At the r2SCAN+rVV10 level, Ga2Te2S [Imm2] shows an atomic volume of 28.3 Å³/atom. According to r²SCAN, NiAs-type chromium antimonide has a calculated density of 6.91 g/cm^3, a signed distance to the hull of all other phases (positive above) of -86 meV per atom, a cohesive energy of 3.16 eV atom⁻¹ and a N(EF) of 0.41 per eV per atom. As measured, it has a density of 7.11 g/cm³. At the r²SCAN level, the (130) surface of BaYCuS3 [Cmcm] shows an E_vac − E_VBM of 4.01 eV. According to r²SCAN, Nd2Co3Al9 [Cmcm] has a calculated density of 5.21 g/cm^3, a signed distance to the hull of all other phases (positive above) of 24 meV per atom and a N(EF) of 0.45 per eV per atom. According to r2SCAN+rVV10, KNaTe [Pnma] has a heat of formation of -1.21 eV atom⁻¹. According to r2SCAN+DMFT at 600 K with a fixed double counting, paramagnetic, MnCo5Zn4 [P4/mmm] (double counting: fixed, bands: r2scan, kelvin: 600) has a DMFT gap in the paramagnetic phase of 0.0 eV, a DMFT long-time local moment along one axis in the paramagnetic state, maximum over sites of 2.77 Bohr magnetons and a largest equal-time local moment along one axis in DMFT of 3.14 Bohr magnetons. At the r²SCAN level, MoMnAs2 [P21/m] shows a largest site-resolved magnetic moment of 3.73 Bohr magnetons, a magnetization of 0.00 T, a magnitude of the spin polarisation P at the Fermi energy of 0.00 % and a lowest energy among non-FM spin configurations, referenced to FM of -86 meV per magnetic atom. At the r²SCAN level, Ti3Zn2Ga [Cmmm] shows a largest site-resolved magnetic moment of 0.82 Bohr magnetons, a magnetization of 0.00 T, a magnitude of the spin polarisation P at the Fermi energy of 0.00 % and a lowest energy among non-FM spin configurations, referenced to FM of -9 meV per magnetic atom.